Simulation summary

ScZrRu2 [Fm-3m] / r²SCAN / elastic tensor component C11: 334 GPa / elastic tensor component C12: 98.5 GPa / elastic tensor component C44: 65.0 GPa